formula	space group	functional	net magnetic moment [μB/atom]
Y₃O₄F	#36	r²SCAN	0.0
Ti₇WSnO	#20	r²SCAN	0.0
Na2CuSbTe3	P213	r²SCAN+rVV10	0.0
CaPt₃	#221	r²SCAN	0.0
TaTe2	Pnma	r²SCAN+D4	0.0
Sc₅Ir₄Si₁₀	#127	r²SCAN	0.0
Sr₃PtHf₂O₉	#14	HSE	0.0
Re2B3	P-3m1	r²SCAN	0.0
YHfIr₂	#225	r²SCAN	0.0
Na₆HgTe₃	#139	r²SCAN+rVV10	0.0
Ag₄Hf₃S₈	#212	r²SCAN+rVV10	0.0
Ca₃Sc₈ThO₁₆	#6	r²SCAN	0.0
CuPt-ordered Ga₂AsP	-	HSE	0.0
ScCo2As	Fm-3m	r²SCAN	0.5
Na2Sr4(O2)5	C2/c	r²SCAN	0.0
NaNi34Zn23GaGe5	Amm2	r²SCAN	0.0